wet-etch step in which H₃PO₄ in water breaks the Ge-O bond of the GeO₂ cluster model GeCl(OH)₂-OGeH₃, microsolvated by 3 extra waters, 1 mol/L etchant, associative route by ωB97M-V/C-PCM//B3LYP-D4 (remark: this method missed its lab check; the change with temperature is unreliable; rough, as its top isn't a saddle) → log10 of the Eyring rate constant per bond (s⁻¹) at 80 °C and 1 M etchant 2.4, log10 of the Eyring rate constant per bond (s⁻¹) at 160 °C and 1 M etchant 2.1
aqueous cleavage of the Si-O bond of Si(OH)2(O⁻)-OSiH3 (a cluster model of SiO2 in an alkali) by water, +3 explicit H2O, pure H2O, associative by PBE0-D3(BJ)/SMD//B3LYP-D4 (remark: this method missed its lab check; the change with temperature is unreliable) → per-bond log10 TST rate (rate in s⁻¹) in water alone at T = 80 °C 3.8, per-bond log10 TST rate (rate in s⁻¹) in water alone at T = 160 °C 5.3
the aqueous cleavage of the Ta-O bond of TaO(OH)2-OTaO(OH)2 (a cluster model of Ta2O5) by acid hydrolysis with H3O⁺, 3 further explicit waters, etchant at 1 mol/L, hydrolysis by LC-ωPBE-D3(BJ)/SMD//B3LYP-D4 (remark: this method missed its lab check; the change with temperature is unreliable; the metal has fewer neighbors than in many solids, so may react far more easily than its film; the metal may hold too few waters; ωB97M-V's barriers on metals are below measured ones; forms with a further bridge, which can be much lower, were left out) → log10 of the Eyring rate constant per bond (s⁻¹) at 80 °C and 1 M etchant 1.2, log10 of the Eyring rate constant per bond (s⁻¹) at 160 °C and 1 M etchant 3.2
attack of water that breaks the Si–Si bond of the SiGe cluster model Si(GeH₃)₂(OH)-SiH₃ in the aqueous phase, model with 3 extra explicit waters, reacting directly in pure water without forming an adduct by r²SCAN-D4/SMD//B3LYP-D4 (remark: this method missed its lab check; the change with temperature is unreliable) → per-bond log10 TST rate (rate in s⁻¹) in water alone at T = 80 °C -3.6, per-bond log10 TST rate (rate in s⁻¹) in water alone at T = 160 °C -2.0
GeH(GeH₃)F-GeH₃ + HF reaction in water (Ge-Ge cleavage, Ge cluster model), microsolvated by 3 extra waters, 1 mol/L etchant, associative route by PBE0-D3(BJ)/SMD//B3LYP-D4 (remark: this method missed its lab check; the change with temperature is unreliable; ωB97M-V's barriers for Ge and SiGe are far above those from measured etch rates) → log10 of the Eyring rate constant per bond (s⁻¹) at 80 °C and 1 M etchant -10.1
GaCl₂(H₂O)-PH₂ + Br₂ reaction in water (Ga–P bond oxidation, cluster model of GaP), reactants plus 3 explicit H2O, etchant conc. 1 M, multistep oxidative route by r²SCAN-D4/SMD//B3LYP-D4 (remark: this method missed its lab check; the change with temperature is unreliable; the metal has fewer neighbors than in many solids, so may react far more easily than its film; the metal may hold too few waters; ωB97M-V's barriers on metals are below measured ones) → log10 of the Eyring rate constant per bond (s⁻¹) at 80 °C and 1 M etchant 10.6
solution-phase oxidation by HO₂⁻ of the Si–Si linkage in SiH₂F–SiH₃ (a cluster mimicking silicon, with water as solvent), reactants plus 3 explicit H2O, etchant conc. 1 M, multistep oxidative route by DLPNO-CCSD(T)/CBS//B3LYP-D4 plus ωB97M-V/SMD solvation (remark: this method missed its lab check; the change with temperature is unreliable) → log10 of the Eyring rate constant per bond (s⁻¹) at 80 °C and 1 M etchant 6.8
the aqueous oxidation of the Ge-Ge bond of Ge(OH)3-GeH3 (a cluster model of germanium) by H2O2, 3 further explicit waters, etchant at 1 mol/L, multistep oxidation by r²SCAN-D4/SMD//B3LYP-D4 (remark: this method missed its lab check; the change with temperature is unreliable; ωB97M-V's barriers for Ge and SiGe are far above those from measured etch rates) → log10 of the Eyring rate constant per bond (s⁻¹) at 80 °C and 1 M etchant 0.1
Ge-H scission by OH⁻ (aq., GeH(SiH₃)(OH)-H cluster for SiGe), microsolvated by 3 extra waters, 1 mol/L etchant, associative route by DLPNO-CCSD(T)/CBS//B3LYP-D4 plus ωB97M-V/SMD solvation (remark: this method missed its lab check; the change with temperature is unreliable; rough, as its top isn't a saddle; ωB97M-V's barriers for Ge and SiGe are far above those from measured etch rates) → log10 of the Eyring rate constant per bond (s⁻¹) at 80 °C and 1 M etchant -5.4
Hf–O bond scission in Hf(OH)₃-OHf(OH)₃, a molecular model of HfO₂, via acidic hydrolysis with H₃O⁺ in water, 3 more waters included explicitly, 1 mol dm⁻³ etchant, proceeds by hydrolysis by PBE0-D3(BJ)/SMD//B3LYP-D4 (remark: this method missed its lab check; the change with temperature is unreliable; the metal has fewer neighbors than in many solids, so may react far more easily than its film; the metal may hold too few waters; ωB97M-V's barriers on metals are below measured ones; forms with a further bridge, which can be much lower, were left out) → log10 of the Eyring rate constant per bond (s⁻¹) at 80 °C and 1 M etchant 3.7, log10 of the Eyring rate constant per bond (s⁻¹) at 160 °C and 1 M etchant 5.1
Si–Si bond breaking by F⁻ attack on SiH(SiH₃)(OH)-SiH₃ in water (cluster model for Si), microsolvated by 3 extra waters, 1 mol/L etchant, associative route by PBE0-D3(BJ)/SMD//B3LYP-D4 (remark: this method missed its lab check; the change with temperature is unreliable; rough, as its top isn't a saddle) → log10 of the Eyring rate constant per bond (s⁻¹) at 80 °C and 1 M etchant 1.9
aqueous oxidation of the Si-Si bond of SiH3-SiH3 (a cluster model of silicon) by H2O2 with HCl, microsolvated by 3 additional waters, 1 M etchant with its components preassociated, oxidation in a single step by ωB97M-V/C-PCM//B3LYP-D4 (remark: this method missed its lab check; the change with temperature is unreliable) → log10 of the per-bond transition state theory rate in s⁻¹ at 80 °C with 1 M preformed etchant complex -9.3
oxidation of SiH₂(OH)–Ge(GeH₃)₃ (SiGe model cluster) at the Si–Ge bond by CH3COOOH(aq), reactants plus 3 explicit H2O, etchant conc. 1 M, multistep oxidative route by ωB97M-V/C-PCM//B3LYP-D4 (remark: this method missed its lab check; the change with temperature is unreliable; ωB97M-V's barriers for Ge and SiGe are far above those from measured etch rates) → log10 of the Eyring rate constant per bond (s⁻¹) at 80 °C and 1 M etchant -2.4
aqueous oxidation of the Si-Si bond of Si(SiH3)(NH2)(OH)-SiH3 (a cluster model of silicon with nitrogen) by HO2⁻, reactants plus 3 explicit H2O, etchant conc. 1 M, multistep oxidative route by LC-ωPBE-D3(BJ)/SMD//B3LYP-D4 (remark: this method missed its lab check; the change with temperature is unreliable) → log10 of the Eyring rate constant per bond (s⁻¹) at 80 °C and 1 M etchant 5.3
GeH₃-SiH₃ + H₂O₂ reaction in water (Ge–Si bond oxidation, cluster model of SiGe), reactants plus 3 explicit H2O, etchant conc. 1 M, multistep oxidative route by ωB97M-V/C-PCM//B3LYP-D4 (remark: this method missed its lab check; the change with temperature is unreliable; ωB97M-V's barriers for Ge and SiGe are far above those from measured etch rates) → log10 of the Eyring rate constant per bond (s⁻¹) at 80 °C and 1 M etchant -9.6
the aqueous cleavage of the Si-N bond of Si(NH2)3-NHCH3 (a cluster model of SiCN) by F⁻, 3 further explicit waters, etchant at 1 mol/L, associative path by DLPNO-CCSD(T)/CBS//B3LYP-D4 plus ωB97M-V/SMD solvation (remark: this method missed its lab check; the change with temperature is unreliable; ωB97M-V's Si-N barriers are far below those from measured etch rates) → log10 of the Eyring rate constant per bond (s⁻¹) at 80 °C and 1 M etchant -0.8
wet-etch step in which aqueous OH⁻ cleaves Si(OH)₃-Cl at the Si-Cl bond, direct mechanism with no adduct intermediate, 3 additional explicit waters, etchant concentration 1 mol/L by ωB97M-V/C-PCM//B3LYP-D4 (remark: this method missed its lab check; the change with temperature is unreliable) → log10 of the Eyring rate constant per bond (s⁻¹) at 80 °C and 1 M etchant 7.2
Si–Cl bond-breaking reaction of SiH₂(SiH₃)–Cl, a cluster model for Si following halogen-based etching, with OH⁻(aq), direct mechanism with no adduct intermediate, 3 additional explicit waters, etchant concentration 1 mol/L by PBE0-D3(BJ)/SMD//B3LYP-D4 (remark: this method missed its lab check; the change with temperature is unreliable; rough, as its top isn't a saddle) → log10 of the Eyring rate constant per bond (s⁻¹) at 80 °C and 1 M etchant 7.0
wet-etch step in which HF in water breaks the Ge-O bond of the GeO₂ cluster model GeCl(OH)₂-OGeH₃, microsolvated by 3 extra waters, 1 mol/L etchant, associative route by ωB97M-V/C-PCM//B3LYP-D4 (remark: this method missed its lab check; the change with temperature is unreliable) → log10 of the Eyring rate constant per bond (s⁻¹) at 80 °C and 1 M etchant 6.1
Ga–O bond cleavage in GaF₂(H₂O)-OGa(OH)₂(H₂O) (a cluster model of Ga₂O₃) by HF together with H₃O⁺ in aqueous solution, 3 extra explicit H2O, [preassociated etchant] = 1 M, via initial coordination of the entering group to the metal by ωB97M-V/C-PCM//B3LYP-D4 (remark: this method missed its lab check; the change with temperature is unreliable; the metal has fewer neighbors than in many solids, so may react far more easily than its film; the metal may hold too few waters; ωB97M-V's barriers on metals are below measured ones; forms with a further bridge, which can be much lower, were left out) → log10 of the per-bond transition state theory rate in s⁻¹ at 80 °C with 1 M preformed etchant complex 6.1
aqueous cleavage of the Hf-O bond of HfF3-OSi(OH)3 (a cluster model of a silicate of Hf) by water, neat H₂O, hydrolytic route, 3 added explicit H₂O by r²SCAN-D4/SMD//B3LYP-D4 (remark: this method missed its lab check; the change with temperature is unreliable; rough, as its top isn't a saddle; the metal has fewer neighbors than in many solids, so may react far more easily than its film; the metal may hold too few waters; ωB97M-V's barriers on metals are below measured ones; forms with a further bridge, which can be much lower, were left out) → per-bond log10 TST rate (rate in s⁻¹) in water alone at T = 80 °C 3.5, per-bond log10 TST rate (rate in s⁻¹) in water alone at T = 160 °C 5.3
the aqueous oxidation of the Si-Si bond of Si(OH)-Si at a corner of a ten-atom cage cut from silicon and capped with H, as on a (111) face (a cluster model of silicon) by peracetic acid, 3 further explicit waters, etchant at 1 mol/L, multistep oxidation by LC-ωPBE-D3(BJ)/SMD//B3LYP-D4 (remark: this method missed its lab check; the change with temperature is unreliable) → log10 of the Eyring rate constant per bond (s⁻¹) at 80 °C and 1 M etchant -5.2
reaction of the OH⁻ anion with Y(OH)₂(H₂O)–OY(OH)₂(H₂O) (model compound for Y₂O₃) that cleaves the Y–O linkage in water, 3 more waters included explicitly, 1 mol dm⁻³ etchant, proceeds by hydrolysis by PBE0-D3(BJ)/SMD//B3LYP-D4 (remark: this method missed its lab check; the change with temperature is unreliable; the metal has fewer neighbors than in many solids, so may react far more easily than its film; the metal may hold too few waters; ωB97M-V's barriers on metals are below measured ones; forms with a further bridge, which can be much lower, were left out) → log10 of the Eyring rate constant per bond (s⁻¹) at 80 °C and 1 M etchant 8.9
hydrolytic cleavage of the silicon–carbon bond of the low-k organosilicate model compound SiF₃-CH₃ by H₃O⁺ in aqueous acid, microsolvated by 3 extra waters, 1 mol/L etchant, associative route by DLPNO-CCSD(T)/CBS//B3LYP-D4 plus ωB97M-V/SMD solvation (remark: this method missed its lab check; the change with temperature is unreliable; probably too high, as the hydronium must stay beside the bond) → log10 of the Eyring rate constant per bond (s⁻¹) at 80 °C and 1 M etchant -18.3, log10 of the Eyring rate constant per bond (s⁻¹) at 160 °C and 1 M etchant -14.5
the aqueous cleavage of the Si-O bond of Si(OH)3-OSiH3 (a cluster model of SiO2) by acetic acid, 3 further explicit waters, etchant at 1 mol/L, associative path by LC-ωPBE-D3(BJ)/SMD//B3LYP-D4 (remark: this method missed its lab check; the change with temperature is unreliable) → log10 of the Eyring rate constant per bond (s⁻¹) at 80 °C and 1 M etchant -0.8
aqueous cleavage of the Sn-O bond of Sn(CH3)(OH)2-OSn(OH)2CH3 (a cluster model of a tin-oxo resist) by Cl⁻, extra explicit waters: 3, etchant: 1 M, path: new group binds to the metal first by r²SCAN-D4/SMD//B3LYP-D4 (remark: this method missed its lab check; the change with temperature is unreliable; the metal has fewer neighbors than in many solids, so may react far more easily than its film; the metal may hold too few waters; ωB97M-V's barriers on metals are below measured ones; forms with a further bridge, which can be much lower, were left out) → log10 of the Eyring rate constant per bond (s⁻¹) at 80 °C and 1 M etchant 8.1
HF-facilitated splitting of the Si–N linkage of Si(NHSiH₃)₃-NH₂ (a molecular model of silicon nitride) by water in aqueous media, microsolvated by 3 extra waters, 1 mol/L etchant, associative route by ωB97M-V/C-PCM//B3LYP-D4 (remark: this method missed its lab check; the change with temperature is unreliable; ωB97M-V's Si-N barriers are far below those from measured etch rates) → log10 of the Eyring rate constant per bond (s⁻¹) at 80 °C and 1 M etchant 1.1
Ge–Si oxidation by HO₂⁻(aq) in SiGe modeled as the GeF₃-SiH₃ cluster, reactants plus 3 explicit H2O, etchant conc. 1 M, multistep oxidative route by PBE0-D3(BJ)/SMD//B3LYP-D4 (remark: this method missed its lab check; the change with temperature is unreliable; ωB97M-V's barriers for Ge and SiGe are far above those from measured etch rates) → log10 of the Eyring rate constant per bond (s⁻¹) at 80 °C and 1 M etchant 4.5
the aqueous oxidation of the Si-H bond of Si(OH)F2-H by H2O2, 3 further explicit waters, etchant at 1 mol/L, multistep oxidation by LC-ωPBE-D3(BJ)/SMD//B3LYP-D4 (remark: this method missed its lab check; the change with temperature is unreliable) → log10 of the Eyring rate constant per bond (s⁻¹) at 80 °C and 1 M etchant -5.6
the aqueous cleavage of the Ge-O bond of Ge(OH)3-OSiH3 (a cluster model of SiGe's oxide) by H2O2 (keeping its O-O bond), 3 further explicit waters, etchant at 1 mol/L, associative path by r²SCAN-D4/SMD//B3LYP-D4 (remark: this method missed its lab check; the change with temperature is unreliable) → log10 of the Eyring rate constant per bond (s⁻¹) at 80 °C and 1 M etchant 3.1
aqueous cleavage of the Si-C bond of Si(OH)3-C2H5 (a cluster model of a low-k film, as made or after a plasma) by OH⁻, microsolvated by 3 extra waters, 1 mol/L etchant, associative route by ωB97M-V/C-PCM//B3LYP-D4 (remark: this method missed its lab check; the change with temperature is unreliable) → log10 of the Eyring rate constant per bond (s⁻¹) at 80 °C and 1 M etchant -7.9
wet-etch step in which H₃PO₄ in water breaks the Si-N bond of the SiCN cluster model Si(CH₃)₂(NH₂)-NHSiH₃, microsolvated by 3 extra waters, 1 mol/L etchant, associative route by ωB97M-V/C-PCM//B3LYP-D4 (remark: this method missed its lab check; the change with temperature is unreliable; ωB97M-V's Si-N barriers are far below those from measured etch rates) → log10 of the Eyring rate constant per bond (s⁻¹) at 80 °C and 1 M etchant 8.1, log10 of the Eyring rate constant per bond (s⁻¹) at 160 °C and 1 M etchant 7.0